{"formula": "extra In atom at an interstitial site near the amorphous Al2O3/amorphous InGaZn4O7 interface", "case": "4.5 Å into the amorphous Al2O3 from interface 2, bonded to 6 O at charge +3, bonded to 1 Al + 1 O at charge +1", "xc": "TASK", "remark": "one site in one model; one charge is only metastable; the same calculation in HSE06 missed its lab check", "+3/+2 trap level above the valence band edge of amorphous InGaZn4O7 [eV]": 2.90, "+3/+1 trap level above the valence band edge of amorphous InGaZn4O7 [eV]": 2.53}